Calculated properties

Q: What does r²SCAN+rVV10 give for Hf0.5Zr0.5O2:Y,Ta (6.25 and 6.25 cat%, respectively) in the monoclinic P21/c phase (εxx = εyy = -2% referred to the polar phase's (001) plane, this phase's own lowest-energy orientation, one SQS realization, Hf14Zr14Y2Ta2O64)?
A: The average biaxial film stress σf (compressive negative) is -9.7 GPa.